Calculated properties

- Hf0.5Zr0.5O2:(Al,Nb) in the polar Pca2₁ phase, on 12.5% and 12.5% of cation sites respectively, no applied stress, one SQS realization with cell contents Hf12Zr12Al4Nb4O64: LDA mean static permittivity (at fixed strain) 24.9, static permittivity along the long axis a (at fixed strain) 20.1, static permittivity along b (at fixed strain) 27.3, static permittivity along the polar axis c (at fixed strain) 27.2
- monoclinic (P21/c) ZrO2 with Ce on 9.38% of the cation sites, stress-free, one quasi-random Zr29Ce3O64 cell: r2SCAN+rVV10 mean static permittivity (at fixed strain) 21.1, lowest principal static permittivity (at fixed strain) 17.6, middle principal static permittivity (at fixed strain) 22.0, highest principal static permittivity (at fixed strain) 23.7